Calculated properties

Formula  Space group  System  Method  Remark  Result
Sr2Ca6IrPd  Fm-3m  neutral Pd self-interstitial (Pd_{i}), 30-atom host supercell  r2SCAN+SOC  -  density of states within about 0.4 eV of the Fermi level 0.658 states/eV per atom
Ti6CO2  P-31m  B substituting for O, 1 in 6  DFT (PBEsol)  -  density of states within about 0.4 eV of the Fermi level 0.843 states/eV per atom
Ba2TaRuO6  Fm-3m  Sb substituting for Ta, 1 in 4  r2SCAN meta-GGA  -  density of states within about 0.4 eV of the Fermi level 0.258 states/eV per atom; spin polarisation near the Fermi level -77.02 %; net spin moment of the cell 4.021 μB; largest spin moment on one atom 0.735 μB
Ca2CuGa3Al4  P-4m2  neutral Ga antisite on the Al site (Ga_{Al}) (site 1 of 3), 30-atom host supercell  HSE06 hybrid DFT  -  density of states within about 0.4 eV of the Fermi level 0.217 states/eV per atom
Mg4RhCu3  P4/mmm  neutral Mg-on-Cu antisite (site 1 of 3), 32-atom cell  r2SCAN meta-GGA  -  density of states within about 0.4 eV of the Fermi level 0.372 states/eV per atom
La2InSi2  P4/mbm  Ga substituting for Si, 1 in 12  HSE06 hybrid DFT  -  density of states within about 0.4 eV of the Fermi level 0.353 states/eV per atom
Pd5Sn  R32  substitutional Li on the Pd site (Li_{Pd}) (next to 10 Pd and 2 Sn), site fraction 1/20  r2SCAN+SOC  -  density of states within about 0.4 eV of the Fermi level 0.618 states/eV per atom
Mg4Pt2PdAu  R-3m  substitutional Ga on the Pt site (Ga_{Pt}), site fraction 1/8  DFT (PBEsol)  -  density of states within about 0.4 eV of the Fermi level 0.330 states/eV per atom
NpFe4Al8  I4/mmm  -  DFT-LDA  -  density of states within about 0.4 eV of the Fermi level 1.120 states/eV per atom; spin polarisation near the Fermi level 33.48 %; largest spin moment on one atom 3.251 μB
theta-TaN  P-6m2  Ir substituting for Ta, 1 in 18  r2SCAN+SOC  -  density of states within about 0.4 eV of the Fermi level 0.077 states/eV per atom
Y4As3Te  P6_3/mmc  -  DFT-LDA  -  density of states within about 0.4 eV of the Fermi level 0.259 states/eV per atom
NbSn2ReSe8  Cm  -  rev-vdW-DF2  -  density of states within about 0.4 eV of the Fermi level 0.501 states/eV per atom
Ba2SrMgO  P4/mmm  neutral O vacancy (V_{O}), 30-atom host supercell  HSE06 hybrid DFT  -  density of states within about 0.4 eV of the Fermi level 0.719 states/eV per atom
ZrMo2Ga4  I4/mmm  -  DFT (PBEsol)  -  density of states within about 0.4 eV of the Fermi level 0.526 states/eV per atom; shear modulus (Hill average) 77.80 GPa; Young's modulus (Hill average) 201.7 GPa; elastic constant C11 279.9 GPa; elastic constant C12 134.3 GPa; elastic constant C13 84.32 GPa
Ti4IrAu  P4/mmm  -  MS2  -  density of states within about 0.4 eV of the Fermi level 0.519 states/eV per atom
Pt5Se9Te  P1  neutral Se vacancy (site 2 of 9), 30-atom cell  HSE06 hybrid DFT  -  density of states within about 0.4 eV of the Fermi level 0.192 states/eV per atom
BaPd4BiP2  P4/mmm  substitutional Pb on the Bi site (Pb_{Bi}), site fraction 1/4  HSE06 hybrid DFT  -  density of states within about 0.4 eV of the Fermi level 0.478 states/eV per atom
Hf5TiN6  P-6m2  -  BEEF-vdW  -  density of states within about 0.4 eV of the Fermi level 0.261 states/eV per atom
TaVMo8Si6  C2  -  HSE06 hybrid DFT  -  density of states within about 0.4 eV of the Fermi level 0.481 states/eV per atom
Sc3RuCoGa4  P3  -  HSE06 hybrid DFT  -  density of states within about 0.4 eV of the Fermi level 0.395 states/eV per atom
ScCu2Si  Cmcm  -  DFT (PBEsol)  -  density of states within about 0.4 eV of the Fermi level 0.441 states/eV per atom
W7Mo  R-3m  substitutional Nb on the Mo site (Nb_{Mo}), site fraction 1/4  AM05  -  density of states within about 0.4 eV of the Fermi level 0.518 states/eV per atom
Y2ZnIn  Fm-3m  neutral Y vacancy (V_{Y}), 32-atom host supercell  r2SCAN meta-GGA  -  density of states within about 0.4 eV of the Fermi level 0.631 states/eV per atom
V6MoRu  P4/mmm  substitutional Ti on the vanadium site (Ti_{V}) (site 1 of 3), site fraction 1/24  HSE06 hybrid DFT  -  density of states within about 0.4 eV of the Fermi level 0.855 states/eV per atom
Hf4CoZn  P4/mmm  -  DFT (PBEsol)  -  density of states within about 0.4 eV of the Fermi level 0.733 states/eV per atom; spin polarisation near the Fermi level -5.79 %; shear modulus (Hill average) 57.60 GPa; Young's modulus (Hill average) 150.7 GPa; elastic constant C11 220.3 GPa; elastic constant C12 87.40 GPa
Nb3O2N  P4/mmm  -  HSE06 hybrid DFT  -  density of states within about 0.4 eV of the Fermi level 0.148 states/eV per atom
TaNb4  I4/m  substitutional Mo on the Ta site (Mo_{Ta}), site fraction 1/5  r2SCAN+SOC  -  density of states within about 0.4 eV of the Fermi level 1.317 states/eV per atom
Au12Cu3Zn  P4/mmm  -  DFT (PBEsol)  doubtful  density of states within about 0.4 eV of the Fermi level 0.319 states/eV per atom
TiRh4Zn2Al  P4/mmm  neutral Al antisite on the Rh site (Al_{Rh}), 32-atom host supercell  HSE06 hybrid DFT  -  density of states within about 0.4 eV of the Fermi level 0.219 states/eV per atom
AuCu6Sn5  P-6m2  neutral Cu vacancy (site 2 of 3), 36-atom cell  AM05  -  density of states within about 0.4 eV of the Fermi level 0.371 states/eV per atom
Co2AuS4  I41/amd  -  GAM  -  density of states within about 0.4 eV of the Fermi level 0.530 states/eV per atom
MgRh2NiC  P4/mmm  neutral Rh vacancy (V_{Rh}), 30-atom host supercell  optB88-vdW  doubtful: the average over energy may be far from the value at the Fermi level itself, and can even change the other way  density of states within about 0.4 eV of the Fermi level 0.428 states/eV per atom